Calculated properties

compound; space group; method; result
C3Nb2S3Zr4; C2/c; r2SCAN; "N_4d(E_F) of Zr in states/(eV·Zr atom) 0.58; N_4d(E_F) of Nb in states/(eV·Nb atom) 0.73; N_2p(E_F) of C in states/(eV·C atom) 0.066; N_3p(E_F) of S in states/(eV·S atom) 0.087"
BiGaY4; C2/c; r2SCAN; "N_4d(E_F) of Y in states/(eV·Y atom) 0.82; N_4s(E_F) of Ga in states/(eV·Ga atom) 0.013; N_4p(E_F) of Ga in states/(eV·Ga atom) 0.19; N_6s(E_F) of Bi in states/(eV·Bi atom) 0.011; N_6p(E_F) of Bi in states/(eV·Bi atom) 0.11"
As4Au2La3; C2/m; r2SCAN+rVV10; "N_5d(E_F) of La in states/(eV·La atom) 0.22; N_4f(E_F) of La in states/(eV·La atom) 0.062; N_5d(E_F) of Au in states/(eV·Au atom) 0.13; N_4s(E_F) of As in states/(eV·As atom) 0.011; N_4p(E_F) of As in states/(eV·As atom) 0.32"
CaN6Y3Zr2; C2/m; r2SCAN; "N_3d(E_F) of Ca in states/(eV·Ca atom) 0.10; N_4d(E_F) of Y in states/(eV·Y atom) 0.21; N_4d(E_F) of Zr in states/(eV·Zr atom) 0.31; N_2p(E_F) of N in states/(eV·N atom) 0.047"
Sr6IrIn2; P21/c; r2SCAN; "N_4d(E_F) of Sr in states/(eV·Sr atom) 0.35; N_5d(E_F) of Ir in states/(eV·Ir atom) 0.18; N_5s(E_F) of In in states/(eV·In atom) 0.017; N_5p(E_F) of In in states/(eV·In atom) 0.98"
Ti5In2Al; I4/mmm; r2SCAN; "N_3d(E_F) of Ti in states/(eV·Ti atom) 1.05; N_5s(E_F) of In in states/(eV·In atom) 0.038; N_5p(E_F) of In in states/(eV·In atom) 0.30; N_3p(E_F) of Al in states/(eV·Al atom) 0.20"
Ag6F12Nb; R-3; r2SCAN; "N_4d(E_F) of Ag in states/(eV·Ag atom) 0.77; N_4d(E_F) of Nb in states/(eV·Nb atom) 0.041; N_2p(E_F) of F in states/(eV·F atom) 0.15"
CoCuZr4; P4/mcc; r2SCAN; "N_4d(E_F) of Zr in states/(eV·Zr atom) 0.99; N_3d(E_F) of Co in states/(eV·Co atom) 0.69; N_3d(E_F) of Cu in states/(eV·Cu atom) 0.094"
Ga2ScTi2; P4/mbm; r2SCAN; "N_3d(E_F) of Sc in states/(eV·Sc atom) 1.17; N_3d(E_F) of Ti in states/(eV·Ti atom) 1.39; N_4s(E_F) of Ga in states/(eV·Ga atom) 0.006; N_4p(E_F) of Ga in states/(eV·Ga atom) 0.19"
Cr5N4Ta3; P4mm; r2SCAN; "N_3d(E_F) of Cr in states/(eV·Cr atom) 0.37; N_5d(E_F) of Ta in states/(eV·Ta atom) 0.36; N_2p(E_F) of N in states/(eV·N atom) 0.045"
MgPtRuSc; F-43m; r2SCAN; "N_3d(E_F) of Sc in states/(eV·Sc atom) 0.40; N_4d(E_F) of Ru in states/(eV·Ru atom) 0.71; N_5d(E_F) of Pt in states/(eV·Pt atom) 0.16"
O6RuScY; P-31c; r2SCAN; "N_4d(E_F) of Y in states/(eV·Y atom) 0.037; N_3d(E_F) of Sc in states/(eV·Sc atom) 0.044; N_4d(E_F) of Ru in states/(eV·Ru atom) 1.23; N_2p(E_F) of O in states/(eV·O atom) 0.34"
Cr2NPtV; P4/mmm; r2SCAN; "N_3d(E_F) of V in states/(eV·V atom) 1.28; N_3d(E_F) of Cr in states/(eV·Cr atom) 0.50; N_5d(E_F) of Pt in states/(eV·Pt atom) 0.22; N_2p(E_F) of N in states/(eV·N atom) 0.13"
AsNNi2Y; Cmcm; r2SCAN; "N_4d(E_F) of Y in states/(eV·Y atom) 0.18; N_3d(E_F) of Ni in states/(eV·Ni atom) 0.86; N_4s(E_F) of As in states/(eV·As atom) 0.045; N_4p(E_F) of As in states/(eV·As atom) 0.51; N_2p(E_F) of N in states/(eV·N atom) 0.32"
AgInSe2; R-3m; r2SCAN; "N_4d(E_F) of Ag in states/(eV·Ag atom) 0.098; N_5s(E_F) of In in states/(eV·In atom) 0.032; N_5p(E_F) of In in states/(eV·In atom) 0.005; N_4p(E_F) of Se in states/(eV·Se atom) 0.20"
Mg3Pt2Sn2; P6_3/mmc; r2SCAN; "N_5d(E_F) of Pt in states/(eV·Pt atom) 0.12; N_5s(E_F) of Sn in states/(eV·Sn atom) 0.057; N_5p(E_F) of Sn in states/(eV·Sn atom) 0.36"